Calculated properties

crystal; space group; case; method; median optical excitation energy [eV]; E(ε) − E(0) [meV atom⁻¹]; shear stress component [GPa]
ordered Ba0.25Sr0.75O2; Pmm2; strained +1.12% in shear between [001] and [100]; r²SCAN; 9.926; 0.260; 0.402